DFT results

| Formula | Symmetry | Method | Shear modulus G [GPa] | Young's modulus of elasticity [GPa] |
|---|---|---|---|---|
| RuCd₃In₈Sn₄As₁₆ | I4̄m2 | r2SCAN+rVV10 | 24 | 65 |
| Ta₂V₃Ru | P3̄m1 | r2SCAN+rVV10 | 45 | 126 |
| Ag5Au4 | I4/mmm | DFT-r2SCAN | 28 | 77 |
| β-niobium hemicarbide | - | DFT-PBEsol | 130 | 334 |
| CdInON | Pca2₁ | DFT-r2SCAN | 34 | 92 |
| NbMnP | Pnma | DFT-r2SCAN | 119 | 294 |
| Ti₂Cu | I4/mmm | r2SCAN+rVV10 | 62 | 161 |
| Sc₃MgPt₂ | Fd3̄m | DFT-r2SCAN | 36 | 97 |
| RuPt15Si8 | F-43m | DFT-PBEsol | 72 | 197 |
| Y2InN | P63/mmc | DFT-r2SCAN | 55 | 138 |
| Sm₂Cu₂Tl | P4/mbm | DFT-r2SCAN | 27 | 72 |
| Y₂Si₃ | P1̄ | DFT-PBEsol | 57 | 140 |
| RbBO2 | R-3c | DFT-r2SCAN | 12 | 33 |
| Sc₃AlO₆ | R3 | DFT-r2SCAN | 97 | 251 |
| ScZr2NbC4 | R-3m | DFT-r2SCAN | 165 | 399 |
| TaV₂C | C222₁ | DFT-r2SCAN | 110 | 286 |